[PBE] ZrGeO4 (I-4m2), Nb-for-Zr substitution (Nb_{Zr}), 1 in 5: theoretical largest energy gap near the Fermi level = 3.269 eV, theoretical HOMO-LUMO gap = 0.000 eV